TaNi in Pm-3m, on the lattice of TaCu by GGA-PBEsol -> density of states N(E) averaged over approximately EF ± 0.2 eV 1.393 states/eV per atom, highest spin magnetic moment among all atomic sites 0.000 μB